At the PET-OMAD-S (machine-learned potential) level, CoIn2 [P6222, #180] (P = 7.5 GPa) shows a H − H(Fddd) of 5.990 meV per atom.